DFT results

| Formula | Case | Method | Remark | E_B(Ru 3d5/2) (E_F = 0, calibrated to one experimental line) [eV] | Binding energy offset of the ruthenium 3d5/2 photoemission peak from the substrate's own peak [eV] |
|---|---|---|---|---|---|
| bare (0001)-oriented ruthenium surface | surface Ru atom (bonded to 9 Ru, and to Co of the adsorbate; level with the adsorbate-free surface's top heavy atom; one of 3 alike) beside the adsorbed product of the step Co(C5H5)(CO)* → Co(C5H5)* + CO* (earlier: CoCp(CO)2 dissociates at its bond to CO), surface coverage 0.99 nm⁻² | RPBE ΔSCF on r2SCAN+rVV10 geometries | its lab check passed, but had no case like this; not fully relaxed in its magnetic state; may be in another magnetic state; the product may have lower forms | 279.79 | -0.20 |